Calculated properties

Compound, System, Theory, Remark, Binding energy (positive if bound) relative to 2 separate atoms of interstitial H 4.3 Å into the amorphous Si3N4 (Fermi level at the VBM of Si) [eV], Binding energy (positive if bound) relative to 2 separate atoms of interstitial H 4.3 Å into the amorphous Si3N4 (Fermi level at mid-gap of Si) [eV], Binding energy (positive if bound) relative to 2 separate atoms of interstitial H 4.3 Å into the amorphous Si3N4 (Fermi level at the CBM of Si) [eV]
an N vacancy with added 2 H near the interface of Si3N4 on Si(001), 2.1 Å into the amorphous Si3N4 from interface 1, r²SCAN, one site in one model; the defect moves or rebonds away from this site; includes a wider rearrangement of the stack; not checked against measurements, -0.05, 1.46, 2.98